Simulation summary

PBEsol gives a (100)-oriented YCoSi surface [P4/nmm, no. 129] (d_slab = 9.8 Å) a calculated bandgap of 0.00 eV.

r²SCAN predicts that CoPt3Ni3 [Imm2, no. 44] has a mean density of states in a window of roughly ±0.2 eV centred on EF of 0.913 states/eV per atom, a spin polarization near EF of -64.13 % and a highest spin magnetic moment among all atomic sites of 2.164 μ_B.

r²SCAN gives gallium substituting for magnesium in MgTe [F-43m, no. 216] (on 1 of 16 sublattice sites) an a-axis length of 6.471 angstrom, a doped-site bond distance d_avg, averaged over the 4 nearest neighbours of 2.831 angstrom and a per-atom volume change ΔV/V0 of 0.284 %.

r²SCAN gives InAuZrTe3 [P-1, no. 2] (remark: doubtful: it relaxed to a cell whose proportions differ from the given one's by over 8%) a calculated gap between the highest occupied and lowest unoccupied levels of 0.174 eV.